Calculated properties

formula  symmetry  method  remark  formation energy from the elements [eV atom⁻¹]
Y5PtAu4  P4/mmm  HSE06  doubtful: it includes the strain energy of another functional's geometry  -0.98
CuAg$_{3}$Hg$_{2}$Sn$_{2}$S$_{4}$Se$_{4}$  P1  PBEsol  -  -0.23
CoPt$_{2}$Ge$_{4}$  C2/m  r2SCAN+rVV10  -  -0.28
SbPTe$_{3}$  C2/m  PET-OMat-S (machine-learned potential)  doubtful: it includes the strain energy of another functional's geometry  0.04